First-principles data

formula & space group & case & functional & remark & result & observed \\
\hline
IrNb3 & Pm-3n & neutral Nb-on-Ir antisite, 32-atom cell & r2SCAN meta-GGA & - & mean outward shift of the defect site's first shell of neighbours 0.021 Å; largest shift of a host atom 0.021 Å & - \\
TiP-type ZrAs & P63/mmc & neutral B interstitial, 32-atom cell, As-rich & r2SCAN meta-GGA & - & formation energy 2.54 eV & - \\
antifluorite Na2S & Fm-3m & - & revPBE+D3 & - & calculated smallest direct gap 2.662 eV & - \\
wurtzite MgTe (11-20) & - & 16.0 Å film & HSE06@PBE & - & calculated smallest direct gap 3.392 eV & bulk MgTe (β, wurtzite, P63mc): band gap = 3.49 eV (direct) \\
CrMoW2N4 (010) & Cm & 7.1 Å film & DFT (PBEsol) & - & magnetic moment 0.09 μB per atom & - \\
Cd4ZnMgO6 & Cm & - & LAK & doubtful: it includes the strain energy of another functional's geometry & formation energy -1.69 eV per atom & - \\
Bi2Te3 & R-3m & two-dimensional structure, 2 layers & PBE+D4 & - & electron affinity 3.71 eV & Bi2Te3 (R-3m): electron affinity = 5.2 eV \\
8H-ZnS & P6_3mc & Sb-for-S substitution (site 4 of 4), 12.5% Sb & DFT (PBE) & - & lattice constant a 3.861 Å; lattice constant c 26.06 Å; mean distance from the doped site to its 4 nearest neighbours 2.647 Å; change in volume per atom 4.163 % & - \\
ZrN (10-10) & P6_3/mmc & 8.3 Å film & DFT-LDA & doubtful: it includes the strain energy of another functional's geometry & surface energy 2.55 J/m² & - \\
GaInSe2 & P6_3mc & two-dimensional structure, 1 layer & PBE+D3(BJ) & - & cleavage energy 0.30 J/m² & - \\
PtSnTeSSe2 & - & two-dimensional structure & HSE06@PBE & - & calculated band gap 1.57 eV & - \\
HfSSe & Cm & two-dimensional structure, 1 layer & PET-OMat-S+D3(BJ) (machine-learned potential) & - & cleavage energy 0.40 J/m² & - \\
Y4Ti3NiO12 & P-1 & - & DFT (PBE) & not the ground state & density 5.374 g/cm³; mean distance to the nearest neighbour 2.048 Å; lattice constant a 5.308 Å; lattice constant b 5.691 Å; lattice constant c 7.673 Å; mean distance from Ti to its 6 nearest neighbours 2.014 Å & - \\
hexagonal MoTe2 & - & P-for-Te substitution, 1 in 16 & rev-vdW-DF2 & - & calculated gap between filled and empty levels 0.000 eV & - \\
MoWO6 & Pmc2_1 & - & DFT (PBE) & - & electron effective mass 0.79 electron masses & - \\
AgO & I41/a & (001) surface, 9.2 Å film & LAK & - & work function 5.09 eV & - \\